DFT results

## adsorbed Al(CH₃)₃ on NiAl(110) (mixed Al/Ni termination, CO precoverage 8.5 nm⁻²), lateral cell area: 0.94 nm²
r²SCAN+rVV10//rev-vdW-DF2 results
remark: the same calculation in rev-vdW-DF2 missed its lab check on clean surfaces; it may split as it lands; it binds differently on the clean surface
change in adsorption energy relative to the clean surface (positive = weaker binding): 0.66 eV